First-principles data

When RuNiSi2 (P4/mmm) is calculated with PET-OMat-S (machine-learned potential), the min. optical phonon freq. at Γ (imag. as negative) is 108.3 1/cm.
We ran PBEsol on rhombohedral ZnGaPS (R3m) ((0001) plane strained biaxially by -1.5%) and found that its min. optical phonon freq. at Γ (imag. as negative) is 69.00 1/cm, its mean electronic dielectric constant ε∞ is 8.109 and its directionally averaged long-wavelength refractive index is 2.848.
We ran MACE-MPA-0 (machine-learned potential) on monoclinic SnGeO3 (Cm) and found that its min. optical phonon freq. at Γ (imag. as negative) is 57.85 1/cm.
When monoclinic CaTlGaN2 (Cm) is calculated with PET-OMat-S (machine-learned potential), the min. optical phonon freq. at Γ (imag. as negative) is -39.76 1/cm.
We ran PBEsol on half-Heusler LiInSn (F-43m) and found that its min. optical phonon freq. at Γ (imag. as negative) is 149.0 1/cm.
We ran PBE on TiSi2O6 (C222) and found that its min. optical phonon freq. at Γ (imag. as negative) is -48.37 1/cm and its mean electronic dielectric constant ε∞ is 2.759.
We ran MACE-MPA-0 (machine-learned potential) on a two-dimensional structure of InBiPBr (both in-plane lattice constants changed by +2%) and found that its min. optical phonon freq. at Γ (imag. as negative) is 47.06 1/cm.
We ran GFN1-xTB (tight binding) on BN (P-6m2) (-2.4% biaxial strain in the (0001) plane) and found that its min. optical phonon freq. at Γ (imag. as negative) is 11.24 1/cm.
When wurtzite GaAs (P63mc) (at 1 GPa) is calculated with SevenNet-l3i5 (machine-learned potential), the min. optical phonon freq. at Γ (imag. as negative) is 61.71 1/cm.
We ran LDA on rhombohedral zinc silicon nitride (ZnSiN2) (R3m) and found that its min. optical phonon freq. at Γ (imag. as negative) is 168.7 1/cm.
When ε-iron monosilicide (P213) ((001) in-plane biaxial strain of +1.6%, no out-of-plane cell relaxation) is calculated with PBEsol, the min. optical phonon freq. at Γ (imag. as negative) is 202.5 1/cm.
When half-Heusler LuNiBi (F-43m) ((001) plane strained biaxially by -0.5%) is calculated with MACE-MPA-0+D3(BJ) (machine-learned potential), the min. optical phonon freq. at Γ (imag. as negative) is 134.2 1/cm.
When orthorhombic MgAgP (Pnma) is calculated with revPBE+D3, the min. optical phonon freq. at Γ (imag. as negative) is 17.67 1/cm.
When tetragonal ordered Sn0.2Si0.8C (I-4) is calculated with SevenNet-l3i5 (machine-learned potential), the min. optical phonon freq. at Γ (imag. as negative) is 199.1 1/cm.
When WMoC (I-4m2) is calculated with SevenNet-l3i5 (machine-learned potential), the min. optical phonon freq. at Γ (imag. as negative) is 92.48 1/cm.
We ran SevenNet-l3i5+D3(BJ) (machine-learned potential) on Al2PSb (R3m) (at 2 GPa) and found that its min. optical phonon freq. at Γ (imag. as negative) is 72.15 1/cm.
We ran PET-OMat-S (machine-learned potential) on trigonal Al6PAs2Sb3 (P3m1) and found that its min. optical phonon freq. at Γ (imag. as negative) is 36.15 1/cm.
When TiSnS3Se (P3m1) is calculated with LDA, the min. optical phonon freq. at Γ (imag. as negative) is 32.56 1/cm.
When cubic HfTa3C4 (Pm-3m) (7.5 GPa) is calculated with vdW-DF-cx, the min. optical phonon freq. at Γ (imag. as negative) is 155.9 1/cm.
We ran PET-OMAD-S (machine-learned potential) on Al5NP2As2 (R3m) and found that its min. optical phonon freq. at Γ (imag. as negative) is 51.92 1/cm.
When AgInAsCl (P3m1) (-2% biaxial strain in the (0001) plane) is calculated with PBEsol, the min. optical phonon freq. at Γ (imag. as negative) is 23.42 1/cm.
When antifluorite Li2S (Fm-3m) (+1% biaxial strain in the (001) plane) is calculated with PBEsol, the min. optical phonon freq. at Γ (imag. as negative) is 324.8 1/cm, the mean electronic dielectric constant ε∞ is 3.953, the directionally averaged long-wavelength refractive index is 1.988 and the double refraction (ne − no) is -0.003.
When hexagonal PdNi5 (P-6m2) is calculated with SevenNet-l3i5 (machine-learned potential), the min. optical phonon freq. at Γ (imag. as negative) is 59.99 1/cm.
When orthorhombic ordered Ga0.75Al0.25P0.75Sb0.25 (Amm2) is calculated with GFN1-xTB (tight binding), the min. optical phonon freq. at Γ (imag. as negative) is 34.22 1/cm.